First-principles data

Formula; Space group; Method; Energy of mixing from CsRbMgCdSb2 and CsKMgCdSb2 in the Pmm2 structure [meV/atom]; Hole mass (harmonic mean over directions) [m_e]
ordered Cs0.5K0.25Rb0.25Mg0.5Cd0.5Sb; Fmm2, orthorhombic; HSE06; -0.025; 0.398